r2SCAN gives intermetallic CrRh9Ir2 (P4/mmm, tetragonal) a volume of 13.7 A^3/atom.